| formula | space group | functional | remark | result |
|---|---|---|---|---|
| rock-salt BiDy | - | r2SCAN+rVV10 | metallic, and in good metals electrons carry most of the heat | Wiedemann–Franz estimate of the electron thermal conductivity in r2SCAN at 300 K 30 W m⁻¹ K⁻¹; B/G ratio 1.61; speed of longitudinal sound waves 3.37 km s⁻¹; S-wave velocity VS 1.97 km s⁻¹; average sound velocity 2.18 km s⁻¹; Debye temperature 207 K; minimum lattice contribution to the thermal conductivity 0.41 W m⁻¹ K⁻¹ |
| V2O3F3 | P1 | r2SCAN+U | - | V/N 12 Å^3/atom |
| AgPdTi4 | No. 123 | r2SCAN meta-GGA | - | number of electrons in occupied 3d states per Ti atom 2.9; band center ε_3d − EF of occupied Ti states -1.33 eV; number of electrons in occupied 4d states per Pd atom 9.3; band center ε_4d − EF of occupied Pd states -3.73 eV; number of electrons in occupied 4d states per Ag atom 9.8; band center ε_4d − EF of occupied Ag states -5.37 eV |
| Cu2FeCrO4 | P-3m1 | r2SCAN+U | - | CBM effective mass 3.00 m_0 |